Computed values

orthorhombic GeNbPt (Pnma), (010) surface, 5.9 Å film / hybrid DFT (HSE06) / near-Fermi-level density of states (DOS, window half-width ≈ 0.2 eV) 0.498 states/eV per atom
cubic InPd (P2₁3) / r²SCAN+D3(BJ)-ATM (remark: doubtful) / near-Fermi-level density of states (DOS, window half-width ≈ 0.2 eV) 0.270 states/eV per atom
Sc4Al3N7 (Cm), neutral Al vacancy (site 3 of 3), 42-atom cell, from the pure elements / optB88-vdW (remark: doubtful: it includes the strain energy of another functional's geometry) / defect formation energy 7.25 eV
AgAuCl4, sheet / DFT (r2SCAN) / ionization potential 7.00 eV
MgSnF6 (R-3), (11-20) surface, 10.6 Å film / DFT (r2SCAN) / surface energy σ 0.84 J m-2
trigonal CuF₆MgNa (P312) / SevenNet-l3i5 (machine-learned potential) / enthalpy of formation -2.46 eV/atom
orthorhombic HfO₄Zn₂ (Pbam), (010) surface, 4.8 Å film / DFT-PBEsol / absorptance of the freestanding film at 589 nm 0.000 % / absorptance of the freestanding film at 193 nm 7.539 %
tetragonal Ni₄P₂Ta (P4₂/mnm) / MACE-MPA-0 (machine-learned potential) / single-crystal elastic constant C44 89.32 GPa / Voigt-Reuss-Hill Poisson ratio ν_VRH 0.325 / polycrystalline longitudinal sound velocity 5.603 km s⁻¹ / transverse acoustic velocity vT in polycrystalline form 2.852 km s⁻¹ / Debye temperature derived from elastic moduli 416.9 K